Calculated properties

formula & space group & system & functional & result \\
\hline
ZrTiZn4 & F-43m & - & WC & density of states within about 0.2 eV of the Fermi level 0.701 states/eV per atom; spin polarisation near the Fermi level -24.68 %; largest spin moment on one atom 1.057 μB \\
MoIr$_3$ & P6$_3$/mmc, hexagonal & - & WC & density of states within about 0.2 eV of the Fermi level 0.598 states/eV per atom \\
Sr$_2$Ag$_2$NiO$_2$Se$_2$ & I4/mmm, tetragonal & - & PBEsol+SOC & density of states within about 0.2 eV of the Fermi level 0.489 states/eV per atom; largest spin moment on one atom 0.536 μB; largest orbital moment on one atom, in size 0.097 μB \\
CaNiZnAl2 & I4mm & on the lattice of SrNiZnAl2 & GGA-PBEsol & density of states within about 0.2 eV of the Fermi level 0.589 states/eV per atom \\
PtNiGe$_2$Si$_2$ & R$\bar{3}$m, rhombohedral & -1.2% uniaxial strain parallel to [0001] & r²SCAN+SOC & density of states within about 0.2 eV of the Fermi level 0.313 states/eV per atom \\
YRhC$_2$ & Amm2, orthorhombic & +2% uniaxial strain parallel to [010] & HSE & density of states within about 0.2 eV of the Fermi level 0.123 states/eV per atom; energy relative to the unstrained cell 3.661 meV/atom; uniaxial stress, positive in tension 4.290 GPa \\
HfTi3Zn2 & P4mm & - & GGA-PBEsol & density of states within about 0.2 eV of the Fermi level 0.980 states/eV per atom; shear modulus (Hill average) 55.49 GPa; Young's modulus (Hill average) 144.4 GPa; elastic constant C11 183.5 GPa; elastic constant C12 69.34 GPa; elastic constant C13 110.5 GPa \\
La$_4$Pd$_2$Zn$_2$BC & I4/mmm, tetragonal & uniaxially strained by +2.4% along [100], zero transverse strain & HSE & density of states within about 0.2 eV of the Fermi level 0.480 states/eV per atom; energy relative to the unstrained cell 3.969 meV/atom; uniaxial stress, positive in tension 2.203 GPa \\
V$_5$Ni & Cmmm, orthorhombic & at a pressure of 4.5 GPa & N12 & density of states within about 0.2 eV of the Fermi level 1.249 states/eV per atom \\
MgIrZn2 & I4/mmm & - & optB86b-vdW & density of states within about 0.2 eV of the Fermi level 0.356 states/eV per atom; mean Fermi velocity 6.888 10⁵ m/s \\
YPd$_2$Al & P6$_3$/mmc, hexagonal & +1.12% shear deformation between [11$\bar{2}$0] and [1$\bar{1}$00] & GGA-PBEsol & density of states within about 0.2 eV of the Fermi level 0.560 states/eV per atom; energy relative to the unstrained cell 0.273 meV/atom; shear stress 0.424 GPa \\
AgIn & I4$_1$/amd, tetragonal & - & GGA-PBEsol & density of states within about 0.2 eV of the Fermi level 0.335 states/eV per atom; mean Fermi velocity 11.23 10⁵ m/s; Drude plasma energy (mean over directions) 8.464 eV; Drude plasma energy (in the basal plane) 8.526 eV; Drude plasma energy (along c) 8.340 eV; resistivity times mean free path, ρλ (mean over directions) 8.723 10⁻¹⁶ Ω m² \\
LaAuPdGe$_2$ & I$\bar{4}$m2, tetragonal & - & HSE & density of states within about 0.2 eV of the Fermi level 0.298 states/eV per atom \\
PdAuIn$_2$ & P$\bar{3}$m1, trigonal & (0001) in-plane biaxial strain of +3%, no out-of-plane cell relaxation & DFT-LDA & density of states within about 0.2 eV of the Fermi level 0.429 states/eV per atom; mean Fermi velocity 8.988 10⁵ m/s; energy relative to the unstrained cell 25.00 meV/atom; mean in-plane stress, positive in tension 5.994 GPa \\
NiCu2Al & I4/mmm & - & GGA-PBEsol & density of states within about 0.2 eV of the Fermi level 0.420 states/eV per atom; mean Fermi velocity 7.048 10⁵ m/s; shear modulus (Hill average) 56.93 GPa; Young's modulus (Hill average) 153.5 GPa; elastic constant C11 200.3 GPa; elastic constant C12 166.8 GPa \\
V$_6$GaSb & Pm$\bar{3}$, cubic & lattice fixed to that of V$_6$SnSb & WC & density of states within about 0.2 eV of the Fermi level 1.670 states/eV per atom \\
Mn2CrSn & F-43m & - & HSE & density of states within about 0.2 eV of the Fermi level 0.465 states/eV per atom; spin polarisation near the Fermi level -49.76 %; elastic constant C11 49.71 GPa; elastic constant C12 57.88 GPa; elastic constant C44 58.01 GPa; largest spin moment on one atom 4.546 μB \\
HfAu$_4$Al & Cmmm, orthorhombic & - & HSE & density of states within about 0.2 eV of the Fermi level 0.122 states/eV per atom \\
Ti$_2$Sn & P6$_3$/mmc, hexagonal & (0001) in-plane biaxial strain of +3%, no out-of-plane cell relaxation & GGA-PBEsol & density of states within about 0.2 eV of the Fermi level 0.694 states/eV per atom; energy relative to the unstrained cell 30.66 meV/atom; mean in-plane stress, positive in tension 8.478 GPa \\
Nb$_4$Mn & I4/m, tetragonal & (001) in-plane biaxial strain of +3%, no out-of-plane cell relaxation & HSE & density of states within about 0.2 eV of the Fermi level 0.750 states/eV per atom; energy relative to the unstrained cell 36.48 meV/atom; mean in-plane stress, positive in tension 11.13 GPa \\
HfNbAg & P4/nmm, tetragonal & - & mBEEF & density of states within about 0.2 eV of the Fermi level 0.781 states/eV per atom \\
MgPtPd$_2$ & P4/mmm, tetragonal & (001) in-plane biaxial strain of +2% & HSE & density of states within about 0.2 eV of the Fermi level 0.581 states/eV per atom; mean Fermi velocity 5.393 10⁵ m/s; energy relative to the unstrained cell 3.528 meV/atom; mean in-plane stress, positive in tension 1.772 GPa \\
Zr$_2$VC$_2$N & I4/mmm, tetragonal & - & r²SCAN & density of states within about 0.2 eV of the Fermi level 0.355 states/eV per atom; spin polarisation near the Fermi level 44.59 %; largest spin moment on one atom 1.215 μB; Drude plasma energy (mean over directions) 4.337 eV; Drude plasma energy (in the basal plane) 3.702 eV; Drude plasma energy (along c) 5.387 eV \\
BiTe & Fm$\bar{3}$m, cubic & lattice fixed to that of InTe & TM & density of states within about 0.2 eV of the Fermi level 0.678 states/eV per atom; mean Fermi velocity 13.27 10⁵ m/s \\
YZrInGa & P4mm & - & OFR2 & density of states within about 0.2 eV of the Fermi level 0.861 states/eV per atom \\
HfTiPd & P4/nmm & - & vdW-DF3-opt2 & density of states within about 0.2 eV of the Fermi level 0.675 states/eV per atom \\
PdAu2Zn2 & R-3m & -1% biaxial strain in the (0001) plane & r²SCAN+D3(BJ) & density of states within about 0.2 eV of the Fermi level 0.201 states/eV per atom; energy relative to the unstrained cell 2.660 meV/atom; mean in-plane stress, positive in tension -2.715 GPa \\
TaAgGa & P4/nmm, tetragonal & - & r²SCAN+SOC & density of states within about 0.2 eV of the Fermi level 0.498 states/eV per atom \\
In2Al2NSb3 & P-4m2 & - & r²SCAN & density of states within about 0.2 eV of the Fermi level 0.087 states/eV per atom \\
TiGa & Cmcm, orthorhombic & - & MS-PBEl & density of states within about 0.2 eV of the Fermi level 0.717 states/eV per atom; mean Fermi velocity 3.974 10⁵ m/s \\
Nb$_2$Cu & P2$_1$/m, monoclinic & lattice fixed to that of V$_2$Cu & optB86b-vdW & density of states within about 0.2 eV of the Fermi level 0.524 states/eV per atom \\
ZnHfPtPd & F$\bar{4}$3m, cubic & - & r²SCAN & density of states within about 0.2 eV of the Fermi level 0.472 states/eV per atom; mean Fermi velocity 6.207 10⁵ m/s; Drude plasma energy (mean over directions) 5.624 eV; resistivity times mean free path, ρλ (mean over directions) 10.17 10⁻¹⁶ Ω m² \\